Calculated properties

[DD-PBE0 on HSE06 geometries] diamond cubic elemental silicon (Fd-3m, No. 227), (In(Si)–v(Si)) defect complex, charge 0, spin 1/2, about C2h symmetry, nucleus: Si with 3 Si at 2.34 to 2.39 Å and 1 In at 2.86 Å, 3.81 Å from the atom with the most spin, mean of 4 alike (remark: sensitive to the k-mesh; rough, as it's sensitive to the k-mesh; the isotropic part lacks core polarization): ²⁹Si isotropic hf coupling (Axx + Ayy + Azz)/3 = -40.2 MHz, A_dip(²⁹Si) (A∥ = A_iso + 2A_dip) = -5.86 MHz